Simulation summary

compound	system	theory	remark	adsorption energy before reaction (negative if bound) [eV]
Si(111) terminated with one F per outermost Si atom	etch step (*Si)3SiF + CF3(g) → (*Si)2SiF(CF3) + *Si• (CF3• breaking the Si-Si back bond), lateral cell area of 1.15 nm²	HSE06-D3(BJ)//r2SCAN+rVV10 with a CCSD(T) cluster correction	not checked against measurements	-0.11